Task: estimate the PBE result for a nanosheet of PbSiAs2 (remark: doubtful).
Answer: ionization energy 3.78 eV

Q: What does rev-vdW-DF2 give for a nanosheet of Sc4SeS5 (remark: doubtful)?
A: The ionization energy is 6.66 eV.

Task: estimate the PBE result for a nanosheet of Sn3GeS8 (+2% uniaxial strain along a shortest lattice vector).
Answer: ionization energy 7.05 eV

Task: estimate the AM05 result for a sheet of Hf3Se5S (+2.4% biaxial strain in its plane).
Answer: ionization energy 5.84 eV

Q: What does PBE give for a nanosheet of PbSnAs2 (remark: doubtful)?
A: The ionization energy is 4.21 eV.

Q: What does PBEsol give for a nanosheet of ScSnSbSe4 (remark: doubtful)?
A: The ionization energy is 4.86 eV.

Task: estimate the PBE result for a nanosheet of In5GaSe6 (remark: doubtful).
Answer: ionization energy 5.98 eV

Task: estimate the HSE06@PBE result for a nanosheet of PbCl2.
Answer: ionization energy 7.90 eV